Computed values

Within r2SCAN on HSE06 geometries, a C dopant on an O site neighboring a Ti dopant on a Hf site in monoclinic HfO$_{2}$ (charge +1, spin 1/2, on the O site with 3 Hf at a mean 2.08 Å, about C1 symmetry, nucleus: Hf with 7 O at 2.02 to 2.34 Å, 3.12 Å from the atom with the most spin) (remark: hardly checked against measurements for such a metal; this charge is never the stable one; the isotropic part lacks core polarization) is found to have an isotropic component of the ¹⁷⁷Hf hyperfine tensor of 17.7 MHz and a ¹⁷⁷Hf anisotropic hyperfine parameter b (A∥ = a + 2b) of 1.97 MHz.